Computed values

compound & space group & case & theory & volume [Å³ per atom] \\
\hline
P₂OSe₂ & P4/nmm & - & PBE+D3(BJ) & 16.4 \\
Sn₂SeTe & R3̄m & under an applied pressure of 6 GPa & PET-OMat-S (machine-learned potential) & 27.1 \\